{"compound": "PdSSn", "space_group": "Pca2₁, No. 29", "system": "neutral S antisite on the Pd site (S_Pd), 24-atom cell, from the pure elements", "method": "HSE06", "remark": "doubtful: it includes the strain energy of another functional's geometry", "defect formation enthalpy ΔH_f [eV]": 1.49}
{"compound": "Al₂Ti₃", "space_group": "R-3m, No. 166", "system": "neutral interstitial C atom (Cᵢ), 35-atom cell, Ti-rich", "method": "PBEsol", "defect formation enthalpy ΔH_f [eV]": -0.38}
{"compound": "Sr2Au4AgZn3", "space_group": "P-4m2", "system": "neutral Zn vacancy (4-fold site), 30-atom cell, from the pure elements", "method": "SevenNet-l3i5 (machine-learned potential)", "remark": "doubtful: it relaxed to a cell whose proportions differ from the given one's by over 8%", "defect formation enthalpy ΔH_f [eV]": 0.53}
{"compound": "CuRh₄Zn₃", "space_group": "I4/mmm, No. 139", "system": "neutral Rh antisite on the Zn site (Rh_Zn) (site 2 of 2), 32-atom cell, from the pure elements", "method": "PBEsol", "defect formation enthalpy ΔH_f [eV]": 1.11}